Simulation summary

1. unsupported (001) nanosheet comprising 6 cationic layers of t-ZrO2 (P42/nmc), hkl for a 3.6 × 3.6 × 5.2 Å cell, adsorbate-free, in-plane cell optimized, areas quoted as cleaved: r²SCAN+rVV10 (remark: not checked against measurements; the film left that phase as it relaxed, and what it became depends on the search) effective coordination number in cation layer 1 from the surface, averaged over both faces 5.1, effective coordination number in cation layer 2 from the surface, averaged over both faces 6.2, effective coordination number in cation layer 3 from the surface, averaged over both faces 6.6
2. polar o-phase (Pca21) Hf0.5Zr0.5O2 (111) film with 5 layers of metal ions and vacuum on both sides, polar axis c, Hf and Zr in alternate planes, at +3% biaxial strain, with 1 × (OH⁻ added on the positive face and H⁺ added on the negative face) per 48 Å² cell: r²SCAN+rVV10 (remark: not checked against measurements) effective coordination number (ECN) in cation layer 1, counting from the positively polarised face 5.7, effective coordination number (ECN) in cation layer 2, counting from the positively polarised face 6.5, effective coordination number (ECN) in cation layer 3, counting from the positively polarised face 6.6, effective coordination number (ECN) in cation layer 4, counting from the positively polarised face 6.6, effective coordination number (ECN) in cation layer 5, counting from the positively polarised face 5.6